Computed values

Task: estimate the binary-encounter-Bethe (BEB) theory on G0W0 levels//ωB97X-D3(BJ) result for gaseous H3PO4 (name: phosphoric acid) (remark: not checked against measurements).
Answer: Maxwellian-averaged ionization rate coefficient at an electron temperature of 2 eV 8.2e-17 m³/s, Maxwellian-averaged ionization rate coefficient at an electron temperature of 3 eV 9.4e-16 m³/s, Maxwellian-averaged ionization rate coefficient at an electron temperature of 5 eV 8e-15 m³/s and Maxwellian-averaged ionization rate coefficient at an electron temperature of 10 eV 5.2e-14 m³/s

Q: What does binary-encounter-Bethe (BEB) theory on G0W0 levels//ωB97X-D3(BJ) give for gaseous Hdmpd (name: 2,4-dimethyl-1,3-pentadiene) (remark: not checked against measurements)?
A: The Maxwellian-averaged ionization rate coefficient at an electron temperature of 2 eV is 5.4e-16 m³/s, the Maxwellian-averaged ionization rate coefficient at an electron temperature of 3 eV is 4.1e-15 m³/s, the Maxwellian-averaged ionization rate coefficient at an electron temperature of 5 eV is 2.6e-14 m³/s and the Maxwellian-averaged ionization rate coefficient at an electron temperature of 10 eV is 1.3e-13 m³/s.

Task: estimate the binary-encounter-Bethe (BEB) theory on G0W0 levels//ωB97X-D3(BJ) result for gaseous LaH(NHMe)2 (name: hydridobis(methylamido)lanthanum) (remark: not checked against measurements).
Answer: Maxwellian-averaged ionization rate coefficient at an electron temperature of 2 eV 1.4e-15 m³/s, Maxwellian-averaged ionization rate coefficient at an electron temperature of 3 eV 8e-15 m³/s, Maxwellian-averaged ionization rate coefficient at an electron temperature of 5 eV 3.9e-14 m³/s and Maxwellian-averaged ionization rate coefficient at an electron temperature of 10 eV 1.6e-13 m³/s

Q: What does binary-encounter-Bethe (BEB) theory on G0W0 levels//ωB97X-D3(BJ) give for gaseous Mg(OH)(OMe) (name: hydroxo(methoxo)magnesium) (remark: not checked against measurements)?
A: The Maxwellian-averaged ionization rate coefficient at an electron temperature of 2 eV is 2.7e-16 m³/s, the Maxwellian-averaged ionization rate coefficient at an electron temperature of 3 eV is 2.1e-15 m³/s, the Maxwellian-averaged ionization rate coefficient at an electron temperature of 5 eV is 1.4e-14 m³/s and the Maxwellian-averaged ionization rate coefficient at an electron temperature of 10 eV is 6.8e-14 m³/s.